LAK run on rock-salt sodium bromide (space group Fm-3m) finished: elastic constant C12 = 11.5 GPa, elastic constant C13 = 11.5 GPa; vs lab value: C12 = 9.7 GPa (rock-salt, single crystal, 293 K)